First-principles data

Compound	Space group	Case	Method	Remark	Result	expt.
rhombohedral FeBiO₃	-	under uniaxial strain of -0.5% in the [0001] direction	hybrid DFT (HSE06)	-	calculated lowest direct bandgap 3.541 eV; maximum site-projected spin moment 4.064 Bohr magnetons	unstrained FeBiO3 (R3c): ordered moment 3.75 μB (for Fe)
TaLaO₄	No. 88	biaxial ε∥ = +1.2%, (001) plane	hybrid DFT (HSE06)	-	calculated lowest direct bandgap 6.477 eV; total energy per atom referenced to zero strain 3.142 meV per atom; average in-plane stress (tensile positive) 2.908 GPa	-
GaLiTe₂	No. 156	-	hybrid DFT (HSE06)	-	calculated lowest direct bandgap 0.979 eV	GaLiTe2 (chalcopyrite, I-42d): band gap 2.31 eV
Al₆P₂AsSb₃	No. 156	biaxial ε∥ = -3%, (112̄0) plane	DFT-LDA	doubtful: the gap is so narrow that the bands may be crossed or inverted	calculated lowest direct bandgap 0.048 eV	-